First-principles data

DD-r2SCAN run on 4H-SiC, As atom occupying a Si lattice site next to a vanadium atom occupying a Si lattice site, hk configuration on Si sites, total magnetic moment 0 μ_B for q = +2 and 1 μ_B for q = +1 (remark: the pair isn't bound at some charges; such values missed their lab check) finished: emission bandwidth at 0 K for electron capture by a center of charge +2 = 0.40 eV
r2SCAN run on sapphire (Al2O3), interstitial W atom, total magnetic moment 1 μB for q = +3 and 2 μB for q = +2, metastable configuration at q = +3 (remark: one charge is never the lowest (negative U); the same atoms are lower as another defect; such values missed their lab check) finished: emission bandwidth at 0 K for electron capture by a center of charge +3 = 0.75 eV, FWHM at 0 K of the luminescence from hole capture by a centre of charge +2 = 0.73 eV